Simulation summary

We ran HSE06-D3(BJ)//r2SCAN+rVV10 with a ωB97M-V cluster correction on the etch step (*Ge)SiH3 + *Ge-H → *Ge + *Ge + SiH4(g) (SiH4 leaving, with a neighbour's H; once the site has reacted with 2 H2) on Si0.5Ge0.5(100)-(2×1), with one H on each dimer atom (at the Si that starts bonded to H at 1.48, H at 1.48, H at 1.49 and Ge at 2.39 Å, whose 2.39 Å bond breaks, 1.22 nm² cell) (remark: r2SCAN+rVV10 missed its lab check on barriers; one random arrangement of the alloy) and found that its activation barrier is 1.60 eV. When the reaction Cl* + H* → HCl(g) (recombinative desorption) at two top atoms that face each other across a trough (Ga-Cl and P-H) on otherwise clean GaP(110) surface (1.25 nm² cell) is calculated with HSE06-D3(BJ)//r2SCAN+rVV10 (remark: r2SCAN+rVV10 missed its lab check on barriers; the saddle may be that of another motion), the activation barrier is 1.03 eV, the reverse barrier (from the adsorbed products) is 0.01 eV and the overall barrier (largest rise from any state to a later one, desorption included) is 1.41 eV. We ran RPBE//r2SCAN+rVV10 on the reaction WCl5 → WCl4* + Cl* (dissociative adsorption) on bare Au(111) (1.16 nm² cell) (remark: r2SCAN+rVV10 missed its lab check on barriers) and found that its activation barrier (from the adsorbed state) is 0.64 eV, its transition-state energy (relative to the separated reactants) is 1.68 eV, its reverse barrier is 0.32 eV and its overall barrier (largest rise from any state to a later one) is 1.68 eV. When the reaction Zn-O-H* + Zr(NMe2)4 → Zn-O-Zr(NMe2)3* + HNMe2 (next cycle's ligand exchange; following O-H* + ZnMe2 → O-ZnMe* + CH4 and then O-ZnMe* + H2O → O-Zn(OH)* + CH4; the grafted Zn is bonded to one O and one OH of the surface) on hydroxylated α-cristobalite SiO2(101) (single silanols, 4.9 OH/nm²) (1.63 nm² cell) is calculated with HSE06-D3(BJ)//r2SCAN+rVV10 with a ωB97M-V cluster correction (remark: r2SCAN+rVV10 missed its lab check on barriers; a barrierless path may exist), the activation barrier (from the adsorbed state) is 0.42 eV, the transition-state energy (relative to the separated reactants) is -1.67 eV, the reverse barrier (from the adsorbed products) is 1.34 eV and the overall barrier (largest rise from any state to a later one, desorption included) is 1.36 eV. We ran HSE06-D3(BJ)//r2SCAN+rVV10 on the reaction SiH3CH3(g) → SiH2CH3* + H* (dissociative adsorption) at the two atoms of one dimer (bare Si and bare Si) on biaxially strained (+1.5%) clean Si(001)-(2×1) (2.44 nm² cell) (remark: r2SCAN+rVV10 missed its lab check on barriers) and found that its activation barrier (from the adsorbed state) is 0.32 eV and its overall barrier (largest rise from any state to a later one) is 0.32 eV. When the reaction N2H4(g) + Cl* → N2H3* + HCl(g) (exchange with a surface group; the molecule's H atom bonds to the surface group's Cl atom, and the rest of the molecule stays on the surface) at a surface Ga atom on otherwise H-covered GaN(0001) (H on three top atoms in four, a neighbouring Ga bears H, 1.05 nm² cell) is calculated with r2SCAN+rVV10 (remark: not checked against measurements; the barrier may be largely the molecule's release from another site; the products lie above the transition state; the saddle covers only part of the step), the activation barrier (from the adsorbed state) is 0.33 eV, the transition-state energy (relative to the separated reactants) is -1.84 eV and the overall barrier (largest rise from any state to a later one, desorption included) is 2.34 eV. When the etch step (*Ge)(*GeH)2GeF + HF(g) → (*GeH)2GeF2 + *GeH (HF breaking the Ge-Ge back bond) on Ge(110), with one H on each top Ge atom (1.36 nm² cell) is calculated with RPBE//r2SCAN+rVV10 (remark: r2SCAN+rVV10 missed its lab check on barriers), the activation barrier (from the adsorbed state) is 1.74 eV, the transition-state energy (relative to the separated reactants) is 1.56 eV and the reverse barrier is 1.41 eV. We ran r2SCAN+rVV10 on the reaction O-Sn(tBu)(NMe2)2* + H2O → O-Sn(tBu)(NMe2)(OH)* + HNMe2 (co-reactant's ligand exchange; following O-H* + Sn(tBu)(NMe2)3 → O-Sn(tBu)(NMe2)2* + HNMe2; the grafted Sn is bonded to one O of the surface) on hydroxylated rutile SnO2(110) with 4.7 terminal OH and 4.7 bridging OH per nm² (1.29 nm² cell) (remark: this method missed its lab check on barriers; a lower path may exist; sensitive to the slab's thickness) and found that its activation barrier (from the adsorbed state) is 0.54 eV and its transition-state energy (relative to the separated reactants) is -0.18 eV. When the reaction SiH2Cl* + H* → SiH2* + HCl(g) (elimination from an adsorbed fragment; the group's Cl leaves with the other site's H, and its Si atom bonds to that site) at an atom of a step's edge and a top atom bonded to it (C-SiH2Cl and Si-H) on otherwise H-passivated 4H-SiC(0001) surface with bilayer-high steps (2.62 nm² cell) is calculated with HSE06-D3(BJ)//r2SCAN+rVV10 (remark: not checked against measurements; the reference surface relaxed to a lower form), the activation barrier is 2.88 eV. We ran rev-vdW-DF2//r2SCAN+rVV10 on the etch step *ReO3 + *Cl → ReO3Cl(g) (the Re is an adatom, and takes Cl from the terrace) on (0001) surface of rhenium carrying 1.0 Cl per nm² on the terrace (1.05 nm² cell) (remark: not checked against measurements; a higher saddle may lie on the way; a lower path may exist; the products lie above the transition state; the saddle covers only part of the step) and found that its activation barrier is 0.73 eV and its overall barrier (largest rise from any state to a later one, desorption included) is 3.87 eV. When the etch step (*N)2(*NH)Si(OH) + HF(g) + H2O(g) → (*N)(*NH)SiF(OH) + *NH + H2O(g) (HF breaking the Si-N back bond (to *N), with H2O as the proton's relay) on β-Si3N4(0001) with OH and NH coverages of 6.0 and 6.0 nm⁻² (1.50 nm² cell) is calculated with HSE06-D3(BJ)//r2SCAN+rVV10 with a CCSD(T) cluster correction (remark: r2SCAN+rVV10 missed its lab check on barriers; a higher saddle may lie on the way; the saddle covers only a later part of the step; the surface is metastable, as it has a lower form), the activation barrier (from the adsorbed state) is 1.44 eV, the transition-state energy (relative to the separated reactants) is 0.38 eV and the overall barrier (largest rise from any state to a later one, desorption included) is 1.44 eV. We ran rev-vdW-DF2//r2SCAN+rVV10 on the ligand transfer F* + AlCl(CH3)2 → CH3* + AlFCl(CH3), which hands CH3 to a top Sc atom (originally bonded to 6 F) on ScF3(100) at its sixfold site (1.62 nm² cell) (remark: r2SCAN+rVV10 missed its lab check on barriers; a higher saddle may lie on the way) and found that its activation barrier (from the start of the path) is 0.62 eV, its transition-state energy (relative to the separated reactants) is -1.30 eV and its reverse barrier (from the adsorbed state) is 0.54 eV. When the ligand transfer F* + Al(C2H5)3 → C2H5* + AlF(C2H5)2, which hands C2H5 to a top Al atom (originally bonded to 3 O and 3 F) on α-Al2O3(0001) slab with a fluorinated surface holding 15.3 F per nm² (1.37 nm² cell) is calculated with r2SCAN+rVV10 (remark: this method missed its lab check on barriers; a surface atom is also pulled from its site), the activation barrier (from the adsorbed state) is 1.49 eV, the transition-state energy (relative to the separated reactants) is 0.93 eV and the reverse barrier (from the adsorbed products) is 0.65 eV. We ran r2SCAN+rVV10 on the etch step *GaCl + HCl(g) → *GaCl-Cl + H (on 1 As), where Cl is shared with In (HCl splitting its H-Cl bond; once the site has reacted with 1 HCl) on In0.5Ga0.5As(110) (clean surface) (1.46 nm² cell) (remark: not checked against measurements; a barrierless path may exist; the alloy is an ordered stand-in; the molecule first splits at other atoms) and found that its activation barrier (from an intermediate) is 0.52 eV, its transition-state energy (relative to the separated reactants) is -0.41 eV and its reverse barrier (from an intermediate) is 0.45 eV. We ran HSE06-D3(BJ)//r2SCAN+rVV10 on the reaction O-Hf(NEtMe)3* + H2O → O-Hf(NEtMe)2(OH)* + HNEtMe (co-reactant's ligand exchange; following O-H* + Hf(NEtMe)4 → O-Hf(NEtMe)3* + HNEtMe; the grafted Hf is bonded to two O of the surface) on non-crystalline InGaZnO4 with 6.9 surface OH per nm² (1.16 nm² cell) (remark: r2SCAN+rVV10 missed its lab check on barriers; one patch of a glass that a learned potential made; the reference surface relaxed to a lower form) and found that its activation barrier (from the adsorbed state) is 0.60 eV, its transition-state energy (relative to the separated reactants) is -0.30 eV, its reverse barrier (from the adsorbed products) is 0.87 eV and its overall barrier (largest rise from any state to a later one, desorption included) is 0.92 eV. When the etch step *TiCl3 + *Cl → TiCl4(g) (the Ti is an adatom, and takes Cl from the terrace) on Ti(0001) with 3.4 Cl per nm² on its terrace (1.19 nm² cell) is calculated with rev-vdW-DF2//r2SCAN+rVV10 (remark: not checked against measurements; its electronic state is in doubt; r2SCAN+rVV10's magnetism here may be an artefact; the products lie above the transition state; the saddle covers only part of the step), the activation barrier is 0.36 eV and the overall barrier (largest rise from any state to a later one, desorption included) is 5.74 eV.